Calculated properties

Compound  Space group  Case  Theory  Remark  Enthalpy relative to the P42/mnm phase [meV per atom]
orthorhombic CSe₂  Pbcn  under 4 GPa  rVV10  -  -25.09
tetragonal S  P4₁2₁2  under 4 GPa  HSE06+D3(BJ)  -  35.21
CS2  P63/mmc  at 1.5 GPa  HSE06+D3(BJ)  doubtful: it includes the strain energy of another functional's geometry  1428